Simulation summary

At the BLYP level, the half-Heusler MnPtSb (110) surface (d_slab = 6.6 Å) shows a work function of 4.24 eV.
According to DFT-LDA, the point defect Ga_Si (next to 4 Ge) in ordered Ge0.5SiSn0.5C [P3m1, #156] (25% Ga-doped) has a density of states within about 0.4 eV of the Fermi level of 0.162 states/eV per atom.